DFT results

Crystal  Space group  Case  Method  Result
TaIr  Pmma  As substituting for Ir (site 1 of 2), 1 in 12  MS-PBEl  density of states within about 0.4 eV of the Fermi level 0.710 states/eV per atom
YRhAu2  P4/mmm  -  LDA  density of states within about 0.4 eV of the Fermi level 0.188 states/eV per atom
Pt5Se6Te4  P-3m1  Ga substituting for Pt (next to 3 Se and 3 Te), 1 in 20  HSE06+D3(BJ)  density of states within about 0.4 eV of the Fermi level 0.207 states/eV per atom
hexagonal Ru$_{4}$Pt  P6$_{3}$/mmc, #194  gold at the platinum position (Au$_{Pt}$), doped with 25% gold  r2SCAN+SOC  density of states within about 0.4 eV of the Fermi level 0.904 states/eV per atom
trigonal Co$_{3}$Ni$_{5}$Cu$_{2}$  P3m1, #156  -  LDA  density of states within about 0.4 eV of the Fermi level 1.196 states/eV per atom; spin polarisation near the Fermi level -59.89 %; largest spin moment on one atom 1.608 μB
tetragonal ordered Hf$_{0.2}$Ti$_{0.8}$C  I4/m, #87  -  LDA  density of states within about 0.4 eV of the Fermi level 0.164 states/eV per atom
güggenite (MgCu$_{2}$O$_{3}$)  -  -  LDA  density of states within about 0.4 eV of the Fermi level 0.381 states/eV per atom
trigonal MoN  P31c, #159  -  r2SCAN  density of states within about 0.4 eV of the Fermi level 0.363 states/eV per atom